First-principles data

We ran one-shot HSE06 on r2SCAN+rVV10 orbitals and geometries on a free-standing (111) slab of cubic (Fm-3m) ZrO2 with 2 cation layers (bare, held to its symmetry) (remark: not checked against measurements; keeps its phase only while its symmetry is held; the k-mesh can miss a band edge) and found that its average bulk-based EA of the two surfaces is 2.65 eV.